DFT results

When a (110) slab of tetragonal Dy2Pd2In in P4/mbm (outermost layer half a layer of In, subsurface Dy) is calculated with r2SCAN, the electron work function is 3.85 eV.